DFT results

Q: What does r²SCAN+rVV10 give for LiAlB4H16 in P-4, tetragonal?
A: The magnetic moment per atom is 0.0 μB/atom.

Task: estimate the r2SCAN result for Cd4Mg4La3 in R-3m, rhombohedral.
Answer: magnetic moment per atom 0.0 μB/atom